{"formula": "orthorhombic LiSn2C4", "sg": "Amm2", "xc": "LDA", "density of states within about 0.2 eV of the Fermi level [states/eV per atom]": 0.237}